DFT results

Calculations on orthorhombic Hg2Zn2SeSTe2 (Pmm2) with PET-OMAD-S (machine-learned potential) yield an E_f of -0.33 eV atom⁻¹.